Calculated properties

Within r²SCAN, Ni3Cu4 (I4/mmm) (under 4 GPa pressure) is found to have a calculated band gap of 0.00 eV.
Ge3SO6 (P21/m) was studied in HSE06@PBE, where its calculated band gap equals 4.22 eV.
Within PBE0@PBE, Y2O2Te (yttrium oxytelluride) (I4/mmm) is found to have a calculated band gap of 2.40 eV.
Within PBEsol, TiRuIr2O8 (Cmm2) (-0.8% strain applied along the [010] axis) is found to have a calculated band gap of 0.00 eV.
Within GW (G0W0@PBE), GaAlSb2 (R3m) is found to have a calculated band gap of 0.64 eV.
Ag6GaSb (Pmm2) (-0.75% strain applied along the [100] axis) was studied in PBE+D4, where its calculated band gap equals 0.00 eV.
Within HSE06, a sheet of PbSe is found to have a calculated band gap of 2.56 eV.
Within GLLB-SC, Al8P7As (Cm) (biaxially strained by -1% in the (010) plane) is found to have a calculated band gap of 1.11 eV.
Within GW (G0W0@PBE), wurtzite AlSb (P63mc) is found to have a calculated band gap of 1.44 eV. Experiment gives AlSb (F-43m) a band gap of 1.63 eV (300 K).
Within HSE06, Hf2Si2SeS (P4mm) (+1% strain applied along the [001] axis) is found to have a calculated band gap of 0.00 eV.
Within revPBE, Mg2PbSiP4 (I-4) (under 10 GPa pressure) is found to have a calculated band gap of 1.07 eV.
NaYF4 (R-3m) (at 7.5 GPa) was studied in PBEsol, where its calculated band gap equals 7.28 eV.
Within r²SCAN, magnetite (ferrosoferric oxide) (biaxially strained by +1.6% in the (001) plane) is found to have a calculated band gap of 0.00 eV.
NaFeN (P63mc) (+1% biaxial strain in the (10-10) plane, other dimensions held) was studied in GW (G0W0@LDA), where its calculated band gap equals 0.50 eV.
Within SCAN, SnPb2S3 (I4/mmm) (-0.75% strain applied along the [001] axis) (remark: doubtful: the gap is so narrow that the bands may be crossed or inverted) is found to have a calculated band gap of 0.10 eV.
Within HSE06@PBE, Al3PAsSb (P3m1) (at 4 GPa) is found to have a calculated band gap of 0.97 eV.